DFT results

| compound | space group | functional | formation energy [eV/atom] |
|---|---|---|---|
| Al3GeSe2 | P31m | r²SCAN | -0.49 |
| La<sub>2</sub>GeSe | I4<sub>1</sub>/amd, #141 | r²SCAN | -1.70 |
| Na<sub>3</sub>Ga(HPO<sub>4</sub>)(PO<sub>4</sub>)(OH) | C2/m, #12 | r²SCAN | -2.17 |
| Pt<sub>5</sub>Hg<sub>2</sub>Al | P4/mmm, #123 | r²SCAN | -0.33 |